Simulation summary

r²SCAN+rVV10 predicts that Ba6S5F (space group C2/m) has a formation energy per atom of -2.52 eV per atom.
r²SCAN gives Y2Bi2O7 (space group P21, #4) a formation energy per atom of -2.28 eV per atom.
r²SCAN gives Sr5LaAg6 (space group Immm, #71) a formation energy per atom of -0.24 eV per atom.
r²SCAN predicts that Yb2O2(SO4) (space group C2/c) has a formation energy per atom of -2.67 eV per atom.
r²SCAN+rVV10 predicts that C13H20Cl2N2Ru (space group Cc, #9) has a formation energy per atom of -0.14 eV per atom.
r²SCAN+rVV10 predicts that K3AuSe2 (space group R-3c, #167) has a formation energy per atom of -1.09 eV per atom.
r²SCAN predicts that TaRh2Zn (space group I4/mmm) has a formation energy per atom of -0.65 eV per atom.
r²SCAN gives Ta3Ni5Sb5 (space group C2, #5) a formation energy per atom of -0.32 eV per atom.
r²SCAN predicts that WMoRh6 (space group P-6m2, #187) has a formation energy per atom of -0.27 eV per atom.
r²SCAN predicts that Zn2Ga3 (space group C2/m) has a formation energy per atom of 0.11 eV per atom.
r²SCAN gives La5RuGa2 (space group Pbam, #55) a formation energy per atom of -0.49 eV per atom.
r²SCAN gives Nb5Rh6Cu (space group Immm) a formation energy per atom of -0.43 eV per atom.
r²SCAN predicts that La4AlSn8 (space group Pmm2, #25) has a formation energy per atom of -0.65 eV per atom.
r²SCAN+rVV10 gives KAc2US6 (space group R3, #146) a formation energy per atom of -2.02 eV per atom.
r²SCAN+rVV10 gives C12H10Cl2N2Zn (space group P-1, #2) a formation energy per atom of -0.16 eV per atom.
r²SCAN gives Ba4GaSn (space group P-1, #2) a formation energy per atom of -0.50 eV per atom.